| compound | space group | system | functional | remark | result |
|---|---|---|---|---|---|
| monoclinic Li2CO3 | - | (10-1) facet | r2SCAN | - | surface energy 0.4 J/m2 |
| TiGeSi | C2/c | (13-1) surface | LDA | - | surface energy 1.9 J/m2 |
| Mg2CdSeS2 | Cmc2_1 | Cl in an interstitial position | the study of a defect (r2SCAN+rVV10, against HSE06's band edges) | - | defect's formation energy in mid-gap, under the growth that favours it 1.88 eV; interstitial's formation energy in mid-gap, from its element 0.18 eV |
| BaNd2NiO5 | Immm | - | r2SCAN+U | 4f moments left out | largest atomic moment 1.62 μB; magnetisation 0.00 T; lead of parallel spins over the best other order -52 meV per magnetic atom |